[transition-state theory on r2SCAN-D4//PBE0-D3(BJ)] gas-phase reaction BH2(OEt) → BH3 + MeCHO (remark: not checked against measurements; the saddle lies below the separated products): log10 k_uni (s⁻¹) in the high-pressure limit at 200 °C = -7.8, log10 k_uni (s⁻¹) in the high-pressure limit at 300 °C = -4.0, log10 k_uni (s⁻¹) in the high-pressure limit at 400 °C = -1.4
[transition-state theory on r2SCAN-D4//PBE0-D3(BJ)] gas-phase reaction BCl2(NEt2) → BCl2(NHEt) + C2H4 (remark: not checked against measurements): log10 k_uni (s⁻¹) in the high-pressure limit at 200 °C = -21.2, log10 k_uni (s⁻¹) in the high-pressure limit at 300 °C = -14.9, log10 k_uni (s⁻¹) in the high-pressure limit at 400 °C = -10.6
[transition-state theory on ωB97M-V//PBE0-D3(BJ)] the gas-phase reaction Zr(OMe)3(OtBu) → Zr(OH)(OMe)3 + Me2C=CH2 (remark: not checked against measurements): log10 k_uni (s⁻¹) in the high-pressure limit at 200 °C = -14.9, log10 k_uni (s⁻¹) in the high-pressure limit at 300 °C = -9.9, log10 k_uni (s⁻¹) in the high-pressure limit at 400 °C = -6.4
[transition-state theory on ωB97M-V] gas-phase reaction BiH2(iPr) → BiH3 + propene (remark: not checked against measurements): log10 k_uni (s⁻¹) in the high-pressure limit at 200 °C = -11.5, log10 k_uni (s⁻¹) in the high-pressure limit at 300 °C = -7.1, log10 k_uni (s⁻¹) in the high-pressure limit at 400 °C = -4.0
[transition-state theory on ωB97M(2)//PBE0-D3(BJ)] the gas-phase reaction La(OiPr)3 → La(OH)(OiPr)2 + propene (remark: not checked against measurements): log10 k_uni (s⁻¹) in the high-pressure limit at 200 °C = -17.4, log10 k_uni (s⁻¹) in the high-pressure limit at 300 °C = -12.0, log10 k_uni (s⁻¹) in the high-pressure limit at 400 °C = -8.2
[transition-state theory on ωB97M(2)//PBE0-D3(BJ)] the gas-phase reaction Ti(NHMe)(OMe)3 → TiH(OMe)3 + HN=CH2 (remark: not checked against measurements; the saddle lies below the separated products): log10 k_uni (s⁻¹) in the high-pressure limit at 200 °C = -9.1, log10 k_uni (s⁻¹) in the high-pressure limit at 300 °C = -5.3, log10 k_uni (s⁻¹) in the high-pressure limit at 400 °C = -2.6
[transition-state theory on ωB97M-V//PBE0-D3(BJ)] gas-phase reaction Hf(iBu)4 → HfH(iBu)3 + Me2C=CH2 (remark: not checked against measurements; the saddle lies below the separated products): log10 k_uni (s⁻¹) in the high-pressure limit at 200 °C = 1.7, log10 k_uni (s⁻¹) in the high-pressure limit at 300 °C = 3.7, log10 k_uni (s⁻¹) in the high-pressure limit at 400 °C = 5.1
[transition-state theory on PBE0-D3(BJ)] gas-phase reaction Zr(NEt2)4 → Zr(NHEt)(NEt2)3 + C2H4 (remark: not checked against measurements): log10 k_uni (s⁻¹) in the high-pressure limit at 200 °C = -15.8, log10 k_uni (s⁻¹) in the high-pressure limit at 300 °C = -10.7, log10 k_uni (s⁻¹) in the high-pressure limit at 400 °C = -7.2
[transition-state theory on r2SCAN-D4//PBE0-D3(BJ)] gas-phase reaction Mo(NEt2)4 → Mo(NHEt)(NEt2)3 + C2H4 (remark: not checked against measurements): log10 k_uni (s⁻¹) in the high-pressure limit at 200 °C = -15.4, log10 k_uni (s⁻¹) in the high-pressure limit at 300 °C = -10.3, log10 k_uni (s⁻¹) in the high-pressure limit at 400 °C = -6.7
[transition-state theory on ωB97M(2)//PBE0-D3(BJ)] the gas-phase reaction Ge(NEtMe)2 → GeH(NEtMe) + MeN=CHMe (remark: not checked against measurements): log10 k_uni (s⁻¹) in the high-pressure limit at 200 °C = -3.7, log10 k_uni (s⁻¹) in the high-pressure limit at 300 °C = -0.6, log10 k_uni (s⁻¹) in the high-pressure limit at 400 °C = 1.6
[transition-state theory on CCSD(T)//PBE0-D3(BJ)] gas-phase reaction PH2Me → PH + CH4 (remark: not checked against measurements; the products need a change of spin): log10 k_uni (s⁻¹) in the high-pressure limit at 200 °C = -14.8, log10 k_uni (s⁻¹) in the high-pressure limit at 300 °C = -9.7, log10 k_uni (s⁻¹) in the high-pressure limit at 400 °C = -6.2
[transition-state theory on CCSD(T)//PBE0-D3(BJ)] gas-phase reaction Y(OEt)3 → YH(OEt)2 + MeCHO (remark: not checked against measurements; the saddle lies below the separated products): log10 k_uni (s⁻¹) in the high-pressure limit at 200 °C = -8.0, log10 k_uni (s⁻¹) in the high-pressure limit at 300 °C = -3.3, log10 k_uni (s⁻¹) in the high-pressure limit at 400 °C = 0.1
[transition-state theory on PBE0-D3(BJ)] gas-phase reaction TeH(OEt) → TeH(OH) + C2H4 (remark: not checked against measurements): log10 k_uni (s⁻¹) in the high-pressure limit at 200 °C = -12.3, log10 k_uni (s⁻¹) in the high-pressure limit at 300 °C = -7.7, log10 k_uni (s⁻¹) in the high-pressure limit at 400 °C = -4.5
[transition-state theory on CCSD(T)//PBE0-D3(BJ)] gas-phase reaction InMe2(OMe) → InHMe2 + HCHO (remark: not checked against measurements; the saddle lies below the separated products): log10 k_uni (s⁻¹) in the high-pressure limit at 200 °C = -1.5, log10 k_uni (s⁻¹) in the high-pressure limit at 300 °C = 1.1, log10 k_uni (s⁻¹) in the high-pressure limit at 400 °C = 2.9
[transition-state theory on ωB97M-V//PBE0-D3(BJ)] gas-phase reaction GeCl3(OiPr) → GeHCl3 + Me2CO (remark: not checked against measurements): log10 k_uni (s⁻¹) in the high-pressure limit at 200 °C = -14.9, log10 k_uni (s⁻¹) in the high-pressure limit at 300 °C = -10.0, log10 k_uni (s⁻¹) in the high-pressure limit at 400 °C = -6.5
[transition-state theory on PBE0-D3(BJ)] gas-phase reaction InMe2(OtBu) → InMe2(OH) + Me2C=CH2 (remark: not checked against measurements): log10 k_uni (s⁻¹) in the high-pressure limit at 200 °C = -13.0, log10 k_uni (s⁻¹) in the high-pressure limit at 300 °C = -8.3, log10 k_uni (s⁻¹) in the high-pressure limit at 400 °C = -5.0